Computed values

Compound & Space group & Theory & Remark & Computed excess of the least direct gap over the band gap in TASK [eV] \\
\hline
N$_3$SO$_2$F & Cc & TASK & - & 0.05 \\
Cd$_4$BeTe$_5$ & Imm2 & TASK & - & 0.00 \\
Al$_2$CS & P$\bar{3}$m1 & TASK & - & 0.65 \\
ordered AlTe$_{0.75}$S$_{0.25}$ & P6$_3$mc & TASK & - & 0.75 \\
ordered GaSe$_{0.5}$S$_{0.5}$ & P$\bar{3}$m1 & TASK & - & 0.24 \\
Mg$_2$HgS$_3$ & Cmc2$_1$ & TASK & - & 0.00 \\
AgIn$_5$Se$_4$S$_4$ & P$\bar{4}$2m & TASK & - & 0.19 \\
RbKSn2O3 & R-3m & TASK & - & 0.00 \\
ordered Mg$_{0.75}$Cd$_{0.25}$Se & P$\bar{4}$3m & TASK & - & 0.00 \\
CuAl$_3$P$_2$Te$_2$ & P$\bar{4}$m2 & TASK & - & 0.03 \\
Ca$_2$Sn$_3$O$_8$ & C2/m & TASK & - & 0.27 \\
LaAgSe$_2$ & P2$_1$/c & TASK & - & 0.00 \\
LiBeAs & P4/nmm & TASK & - & 0.36 \\
Al$_2$GeSe & I$\bar{4}$2d & TASK & - & 0.23 \\
CuAl3P2Se2 & P-4m2 & TASK & - & 0.00 \\
SrTiN2 & P4/nmm & TASK & - & 0.00 \\
Ba$_3$SnBr$_2$ & Immm & TASK & - & 0.20 \\
CuIn2AsTe2 & I-4m2 & TASK & - & 0.00 \\
Ba3Si2B6O16 & P-1 & TASK & - & 0.03 \\
In2AlN3 & Cmc21 & TASK & - & 0.00 \\
InS & Pnnm & TASK & - & 0.30 \\
BaMg$_5$As$_4$ & P$\bar{3}$m1 & TASK & - & 0.72 \\
Sm2MgS4 & Fd-3m & TASK & 4f levels left out & 0.00 \\
MgHgTe2 & R3m & TASK & - & 0.00 \\